Computed values

When a neutral vacancy on the Ga sublattice (next to 6 Ga, 4 Hf and 2 Mo) in Hf2MoGa5 [I4/mmm, No. 139] (32-atom cell) is calculated with HSE06, the average DOS within approximately ±0.4 eV of the Fermi level is 0.379 states/eV per atom.
We ran r2SCAN on an In-on-Al substitution in Rh2PtAl [I-4m2, No. 119] (1 in 8) and found that its average DOS within approximately ±0.4 eV of the Fermi level is 0.971 states/eV per atom.